{"formula": "SrZnF5", "sg": "C2/c", "xc": "HSE06 hybrid DFT", "calculated minimum vertical gap between the valence and conduction bands [eV]": 1.42}
{"formula": "HfTaNb4", "sg": "C2/m", "xc": "r2SCAN meta-GGA", "electric field gradient V_zz at Hf [×10²¹ V/m²]": -4.86, "Hf-site field-gradient asymmetry parameter": 0.81, "unsigned quadrupole coupling constant (QCC) of Hf [MHz]": 396, "highest-frequency Hf NQR line [MHz]": 79.0, "electric field gradient V_zz at Ta [×10²¹ V/m²]": 3.53, "Ta-site field-gradient asymmetry parameter": 0.74}
{"formula": "orthorhombic GaZn3Zr3", "sg": "Imm2", "xc": "r2SCAN meta-GGA", "orbital-resolved DOS at E_F for Zr 4d (eV⁻¹ per Zr atom)": 1.18, "orbital-resolved DOS at E_F for Zn 3d (eV⁻¹ per Zn atom)": 0.022, "orbital-resolved DOS at E_F for Ga 4s (eV⁻¹ per Ga atom)": 0.013, "orbital-resolved DOS at E_F for Ga 4p (eV⁻¹ per Ga atom)": 0.20}
{"formula": "trigonal CdF9K3Zn2", "sg": "P-3m1", "xc": "r2SCAN shifted to the HSE06 gap", "photon energy hν at the 1 per micron onset of direct absorption [eV]": 7.71, "calculated absorption edge offset above E_g [eV]": 1.89, "photon energy hν at the 10 per micron onset of direct absorption [eV]": 7.98, "coefficient of direct absorption for 589 nm light [per μm]": 0.00, "η_max of an ideal 0.5 μm thick solar cell (direct transitions only) [%]": 0.0}
{"formula": "tetragonal ErGa4V2", "sg": "I4/mmm", "xc": "r2SCAN meta-GGA", "free-carrier plasma energy without interband screening [eV]": 2.65, "lowest unscreened intraband plasma energy over electric-field directions [eV]": 2.11, "lowest plasmon excitation energy [eV]": 15.50, "fraction of incident sunlight absorbed by an opaque specimen [%]": 48, "T_lum (film thickness 10 nm) [%]": 18, "energy width ΔE of the hyperbolic window [eV]": 0.00}
{"formula": "Mo4Mn", "sg": "I4/m", "xc": "r2SCAN meta-GGA", "mean Bader charge on molybdenum atoms [e]": -0.05, "mean Bader charge on manganese atoms [e]": 0.20}
{"formula": "triclinic BaF12Ta2", "sg": "P1", "xc": "r2SCAN meta-GGA", "closest Ta–F contact distance [angstrom]": 1.86, "closest Ba–F contact distance [angstrom]": 2.67}
{"formula": "tetragonal CuPd4Sc5", "sg": "P4/mmm", "xc": "r2SCAN meta-GGA", "orbital-resolved DOS at E_F for Sc 3d (eV⁻¹ per Sc atom)": 0.71, "orbital-resolved DOS at E_F for Pd 4d (eV⁻¹ per Pd atom)": 0.19, "orbital-resolved DOS at E_F for Cu 3d (eV⁻¹ per Cu atom)": 0.12}